Compound & Symmetry & System & Functional & Result \\
\hline
ZrOSe & P4/nmm & neutral H interstitial, 24-atom cell & mBJ & calculated HOMO-LUMO gap 0.000 eV \\
RuPtGeSi & P2$_1$ & - & LDA & calculated HOMO-LUMO gap 0.000 eV \\
SnGe$_5$Se$_2$Te$_4$ & Cm & C$_\text{Ge}$ center (site 2 of 5), C doping level: 10% & PBEsol & calculated HOMO-LUMO gap 0.080 eV \\
La4Y2O9 & P-1 & neutral Y vacancy, 30-atom cell & PBEsol & calculated HOMO-LUMO gap 0.000 eV \\
SnPtS$_3$Se & P3m1 & H$_\text{i}$[0] center, -0.8% biaxial strain in the (0001) plane of the ordered structure, 24-atom supercell & PBE+D3(BJ) & calculated HOMO-LUMO gap 0.000 eV \\
Ga2AlP2Sb & P3m1 & S substituting for P (next to 1 Al and 3 Ga), 1 in 8 & PBEsol & calculated HOMO-LUMO gap 0.000 eV \\
FeSi-type ruthenium monosilicide & P2$_1$3 & Fe$_\text{Ru}$ center, Fe doping level: 6.25% & PBE & calculated HOMO-LUMO gap 0.165 eV \\
GeSc$_2$Se$_2$Te$_2$ & Imm2 & As$_\text{Se}$ center (4-fold site), As doping level: 10% & PBEsol & calculated HOMO-LUMO gap 0.000 eV \\
WMoSTe$_3$ & P3m1 & V$_\text{Te}$[0] center (site 1 of 3), +2.4% biaxial strain in the (0001) plane of the ordered structure, 24-atom supercell & rev-vdW-DF2 & calculated HOMO-LUMO gap 0.000 eV \\
Ga6P3AsSb2 & Pm & neutral Li interstitial, 24-atom cell & PBEsol & calculated HOMO-LUMO gap 0.000 eV \\
Zn$_5$S$_4$Te & I$\bar{4}$m2 & I$_\text{S}$ center (site 1 of 2), I doping level: 25% & BLYP & calculated HOMO-LUMO gap 0.000 eV \\
In$_4$PAs$_3$ & Pmm2 & S$_\text{As}$ center (site 2 of 2), 16.7% S doping, +3.6% biaxial strain in the (001) plane & r2SCAN & calculated HOMO-LUMO gap 0.000 eV \\
In$_2$Ga$_2$SSe$_3$ & P3m1 & Se$_\text{S}$[0] center, +1% biaxial strain in the (0001) plane of the ordered structure, 32-atom supercell & LDA & calculated HOMO-LUMO gap 0.143 eV \\
Mg$_3$Zn$_3$S$_2$Se$_4$ & P$\bar{4}$m2 & Fe$_\text{Zn}$ center (next to 2 S and 2 Se), Fe doping level: 16.7% & HSEsol & calculated HOMO-LUMO gap 2.228 eV; net spin magnetization integrated over the cell 4 Bohr magnetons; highest spin magnetic moment among all atomic sites 3.506 Bohr magnetons \\
Sc$_3$AlN$_4$ & C2/m & - & PBEsol & calculated HOMO-LUMO gap 0.187 eV; calculated largest energy gap near the Fermi level 0.228 eV \\
Cd$_4$S$_3$Se & P3m1 & Au$_\text{Cd}$ center (site 4 of 4), Au doping level: 25% & PBE & calculated HOMO-LUMO gap 0.000 eV \\